{"compound": "c-CCCH2CH2CH(O)CCH2CH/Ir(100)", "method": "rev-vdW-DF2", "remark": "this method missed its lab check", "ΔEf (vs. H2O(g), CH4(g), H2(g)) [eV]": 6.46}
{"compound": "interstitial O near the interface of amorphous HfO2 on amorphous In3GaZn2O8", "system": "4.3 Å into the amorphous In3GaZn2O8 from interface 2, bonded to 1 In + 2 O at charge +2, bonded to 3 In + 1 Zn at charge -2, Fermi level at the VBM of amorphous In3GaZn2O8, against O2 molecules", "method": "hybrid DFT (HSE06)", "remark": "one site in one model; includes a wider rearrangement of the stack; not converged with the cell's size; not checked against measurements", "formation energy (q = -1) [eV]": 2.98, "formation energy (q = -2) [eV]": 3.85}
{"compound": "Ga_Al near the interface of Al2O3-capped, cation-terminated In0.5Ga0.5As(001)", "system": "6.0 Å into the amorphous Al2O3 from interface 2, the lower cation-terminated (001) face of In0.5Ga0.5As against Al2O3, at a site bonded to 5 O, Fermi level at the VBM of In0.5Ga0.5As, against α-Ga and fcc Al", "method": "hybrid DFT (HSE06)", "remark": "one site in one model; a hybrid's energy for a metal is a doubtful reference; not checked against measurements", "formation energy (q = 0) [eV]": 2.93}
{"compound": "V_Si near the interface of Hf0.5Zr0.5O2 over SiO2 on Si(001)", "system": "depth 1.7 Å into Si measured from interface 1, the upper Si(001) face facing SiO2, site bonded to 4 Si, Fermi energy at the Si VBM, μ_Si referenced to Si", "method": "HISS", "remark": "one site in one model; includes a wider rearrangement of the stack; not checked against measurements", "formation energy (q = 0) [eV]": 3.38, "formation energy (q = -1) [eV]": 4.91}
{"compound": "atomic Mo adsorbed on Si-terminated Mo3Si(110) precovered with 5.9 O per nm²", "system": "1.35 nm² cell", "method": "RPBE//rev-vdW-DF2", "remark": "the same calculation in rev-vdW-DF2 missed its lab check on clean surfaces; the layer rearranges into a higher form than its reference, and a lower one may exist", "formation energy against Mo(s) [eV]": 0.74, "E_ads − E_ads(clean surface), positive if weaker [eV]": -0.35}
{"compound": "V_O near the orthorhombic Hf0.5Zr0.5O2(100)/amorphous Al2O3 interface", "system": "2.9 Å into the amorphous Al2O3 from interface 2, at a site bonded to 3 Al, Fermi level at the VBM of orthorhombic Hf0.5Zr0.5O2, against O2 molecules", "method": "hybrid DFT (HSE06)", "remark": "one site in one model; not checked against measurements", "formation energy (q = +1) [eV]": 1.87, "formation energy (q = 0) [eV]": 5.77}
{"compound": "interstitial oxygen near the interfaces of SiO2 with the two polar faces of 4H-SiC (model 3)", "system": "0.7 Å into the amorphous SiO2 from interface 1, the Si face, (0001), of 4H-SiC against SiO2, bonded to 1 C + 1 Si at charge +2, bonded to 2 Si at charge -2, Fermi level at the VBM of 4H-SiC, against O2 molecules", "method": "hybrid DFT (HSE06)", "remark": "one site in one model; a charge may be bound only by the small cell; not checked against measurements", "formation energy (q = -1) [eV]": 0.01}
{"compound": "Al(CH3)3Cl on Al-terminated NiAl(100)", "method": "r²SCAN+rVV10//rev-vdW-DF2", "remark": "the same calculation in rev-vdW-DF2 missed its lab check; a bond is so stretched that an adsorbate may be little more than its pieces; some starts fell apart, so it may be short-lived", "formation energy referenced to solid Al and gas-phase CH4, HCl and H2 [eV]": -1.50}